Computed values

compound  space group  method  result
lanthanum copper silver germanide (La₂Cu₄AgGe₃)  P4̄m2  r²SCAN  principal component of the electric field gradient at the lanthanum site 3.89 ×10²¹ V/m²; η_Q(La) 0.89; magnitude of the La quadrupole coupling constant 19.4 MHz; highest-frequency La NQR line 3.79 MHz; principal component of the electric field gradient at the silver site 11.4 ×10²¹ V/m²; η_Q(Ag) 0.00
scandium nickel germanide (ScNi₅Ge₂)  Immm  r²SCAN  principal component of the electric field gradient at the scandium site 2.03 ×10²¹ V/m²; η_Q(Sc) 0.85; magnitude of the Sc quadrupole coupling constant 10.8 MHz; highest-frequency Sc NQR line 2.13 MHz; principal component of the electric field gradient at the germanium site 6.76 ×10²¹ V/m²; η_Q(Ge) 0.18
ScAg2Al  P63/mmc  r²SCAN  principal component of the electric field gradient at the scandium site -1.57 ×10²¹ V/m²; η_Q(Sc) 0.00; magnitude of the Sc quadrupole coupling constant 8.35 MHz; highest-frequency Sc NQR line 1.79 MHz; principal component of the electric field gradient at the silver site -0.78 ×10²¹ V/m²; η_Q(Ag) 0.00
intermetallic MgRh₂Bi  I4/mmm  r²SCAN  principal component of the electric field gradient at the bismuth site -6.38 ×10²¹ V/m²; η_Q(Bi) 0.00; magnitude of the Bi quadrupole coupling constant 65.1 MHz; highest-frequency Bi NQR line 10.9 MHz
intermetallic LaCu₂GaAl  I4̄m2  r²SCAN  principal component of the electric field gradient at the lanthanum site 6.85 ×10²¹ V/m²; η_Q(La) 0.00; magnitude of the La quadrupole coupling constant 34.1 MHz; highest-frequency La NQR line 7.31 MHz; principal component of the electric field gradient at the copper site -1.19 ×10²¹ V/m²; η_Q(Cu) 0.80
intermetallic BaRhSn  C2/m  r²SCAN  principal component of the electric field gradient at the tin site 19.0 ×10²¹ V/m²; η_Q(Sn) 0.91
AcIO5  C2/c  r²SCAN  principal component of the electric field gradient at the actinium site -10.1 ×10²¹ V/m²; η_Q(Ac) 0.69; principal component of the electric field gradient at the iodine site 28.3 ×10²¹ V/m²; η_Q(I) 0.57; magnitude of the I quadrupole coupling constant 470 MHz; highest-frequency I NQR line 133 MHz
lanthanum iron gallium oxide (La₄FeGa₃O₁₂)  P1̄  r²SCAN+U  principal component of the electric field gradient at the iron site -0.61 ×10²¹ V/m²; η_Q(Fe) 0.33
Ba2LuRuO6  Fm-3m  r²SCAN  principal component of the electric field gradient at the barium site 0.177 ×10²¹ V/m²; η_Q(Ba) 0.00; magnitude of the Ba quadrupole coupling constant 1.01 MHz; highest-frequency Ba NQR line 0.506 MHz; principal component of the electric field gradient at the lutetium site -0.048 ×10²¹ V/m²; η_Q(Lu) 0.00
intermetallic Y₃Cu₃Al  C2/m  r²SCAN  principal component of the electric field gradient at the aluminum site 1.50 ×10²¹ V/m²; η_Q(Al) 0.98; magnitude of the Al quadrupole coupling constant 5.32 MHz; highest-frequency Al NQR line 1.41 MHz
strontium manganese tungsten oxide (Sr₃Mn₂WO₉)  P3̄m1  r²SCAN+U  principal component of the electric field gradient at the manganese site -0.43 ×10²¹ V/m²; η_Q(Mn) 0.00; magnitude of the Mn quadrupole coupling constant 3.43 MHz; highest-frequency Mn NQR line 1.03 MHz; principal component of the electric field gradient at the tungsten site -0.33 ×10²¹ V/m²; η_Q(W) 0.00
LuAgOTe  P4/nmm  r²SCAN  principal component of the electric field gradient at the silver site -1.03 ×10²¹ V/m²; η_Q(Ag) 0.00; principal component of the electric field gradient at the lutetium site 23.7 ×10²¹ V/m²; η_Q(Lu) 0.00; magnitude of the Lu quadrupole coupling constant 1998 MHz; highest-frequency Lu NQR line 428 MHz